First-principles data

DFT-r2SCAN gives an In vacancy near the interface of Al2O3 on an In-terminated InP(001) surface (9.4 Å into the InP from interface 2, the lower cation-terminated (001) face of InP against Al2O3, at a site bonded to 4 P) (remark: one site in one model; the defect moves or rebonds away from this site; the same calculation in HSE06 missed its lab check) a Hubbard U of the defect level, U_eff, with q = 0 as the middle charge state of 0.12 eV, a Hubbard U of the defect level, U_eff, with q = -1 as the middle charge state of -0.49 eV and a Hubbard U of the defect level, U_eff, with q = -2 as the middle charge state of 0.24 eV.
HSE06 on r2SCAN+rVV10 geometries gives t-phase (P42/nmc) Hf0.5Zr0.5O2 with La dopants on 6.25% of cation sites and both compensating (1.56%) and uncompensated (1.56%) vacancies on the O sublattice (fully relaxed, single Hf15Zr15La2O62 SQS) (remark: the same calculation in r2SCAN+rVV10 missed its lab check; the tetragonal cell is distorted, and is tetragonal only on average) an energy difference from the polar Pca2_1 phase, E − E(Pca2_1) of 11.4 meV per formula unit.
HISS gives a V_O–H pair near the Al2O3/In0.5Ga0.5As(001) heterointerface, cation-terminated substrate (d = 0.1 Å into In0.5Ga0.5As, measured from interface 1 (Al2O3 on the upper, cation-terminated (001) face of In0.5Ga0.5As)) (remark: one site in one model; the passivant doesn't stay bonded at the defect; not checked against measurements) a binding energy Eb referenced to an isolated H atom, positive for a bound state, with the defect charge unchanged at +1 of 3.14 eV, a binding energy Eb referenced to an isolated H atom, positive for a bound state, with the defect charge unchanged at 0 of 1.52 eV, a binding energy Eb referenced to an isolated H atom, positive for a bound state, with the defect charge unchanged at -1 of 3.54 eV, a binding energy relative to an isolated H atom (positive if bound) with the Fermi level at the valence band maximum of In0.5Ga0.5As of 2.87 eV, an energy released on binding a free H atom with the Fermi level in the middle of the In0.5Ga0.5As band gap of 2.46 eV and an energy cost of removing the bound H as a free atom with EF at the conduction band edge of In0.5Ga0.5As of 2.04 eV.
optB88-vdW on rev-vdW-DF2 geometries gives an ordered monolayer of the silanetriol C4H12O3Si (O-H* + R-Si(OH)3 → O-Si(OH)2R* + H2O, R = butyl) on hydroxylated rutile SnO2(110), with 4.7 terminal OH and 4.7 bridging OH per nm² (4.66 molecules per nm², 2 per cell) (remark: not checked against measurements; sensitive to the slab's thickness; the silanes aren't cross-linked; includes a rearrangement of the surface) a SAM formation energy per molecule vs the unfunctionalized surface and gas-phase precursor (negative if exothermic) of -0.79 eV.
HSE06-D3(BJ) on r2SCAN+rVV10 geometries gives a bilayer of H-WSTe (S-W-Te from the bottom) midway between AbA BcB and AbA CaC stacking (registry given bottom first, anions in caps) (remark: not checked against measurements) an electrostatic potential difference (vacuum above minus vacuum below) of 2883.4 mV.
PBEsol on r2SCAN geometries gives Ge in solid solution in palladium silicide [P-62m] (chemical-potential range limited by precipitation of the pure elements or by vacancies forming spontaneously, without other compounds as competing phases) (remark: the same calculation in r2SCAN missed its lab check; this route is in doubt) an activation energy for Pd-vacancy-mediated diffusion at equilibrium under Pd-rich conditions, referenced to the most stable site of 6.16 eV and an activation energy for Pd-vacancy-mediated diffusion at equilibrium under Si-rich conditions, referenced to the most stable site of 1.74 eV.
PBEsol on HSE06 geometries predicts that an O vacancy (charge +2; 5.2 Å into the amorphous Al2O3 from the interface; nearest its centre are O at 1.6 Å, Al at 2.0 Å and Al at 2.1 Å) in a stack of amorphous Al2O3 on amorphous In3GaZn2O8 (remark: atoms' shifts narrowly missed their lab check; one small model of the interface; includes a wider rearrangement of the stack) has a defect-induced initial-state O 1s core-level shift for one atom 3.3 Å from the defect center of 0.55 eV, an initial-state contribution to the defect-induced Al 2p binding-energy shift ΔEB of an individual atom 3.4 Å from the defect center (algebraically lower of 2 distinct shifts at that distance) of 0.46 eV, a defect-induced ΔEB(Al 2p) (initial state, one atom 3.4 Å from the defect center, higher of 2 distinct values there) of 0.53 eV and a defect-induced initial-state O 1s core-level shift for one atom 3.8 Å from the defect center of 0.80 eV.
rev-vdW-DF2 on r2SCAN+rVV10 geometries predicts that the reaction B-N + H2S → B-SH + H-N of one molecule with one B-N bond in sp²-bonded amorphous phase of BN (representative scissile bond of 1.51 Å, attacked B center 3-fold coordinated by N, departing N 3-fold by B, angled 102° and 125° from that bond) (remark: barely checked against measurements; the glass is a bond-switching model; probably about 0.2 eV too low, to judge by coupled cluster on molecules; the highest of 3 saddles; a higher saddle may lie on the way) has an energy of the transition state with respect to the separated reactants (free molecule and glass) of 2.83 eV and an activation energy relative to the molecule's lowest-energy state next to the bond of 2.95 eV.